DFT results

* Nb-Cu-Rh-Al compound NbCuRhAl [P4mm, No. 99]: r2SCAN meta-GGA near-Fermi-level density of states (DOS, window half-width ≈ 0.2 eV) 0.592 states/eV per atom, average band velocity magnitude at E_F 4.143 10⁵ m/s, Drude plasma energy ħω_p averaged over directions 4.973 eV, intraband plasma frequency ω_p (E ∥ ab) 5.402 eV, intraband plasma energy for polarisation parallel to the c axis 3.978 eV, ⟨ρλ⟩ (orientational average) 10.32 10⁻¹⁶ Ω m²